compound, symmetry, functional, remark, excess enthalpy over a mechanical mixture of Immm RbNa2H3 and Immm RbLi2H3 [meV/atom]
Rb2NaLi3H6, "C2, No. 5", WC, doubtful: it includes the strain energy of another functional's geometry, 12.38
RbNaLiH3, "Imm2, No. 44", PBEsol, doubtful: the cell and its end members may not have kept one structure, 16.68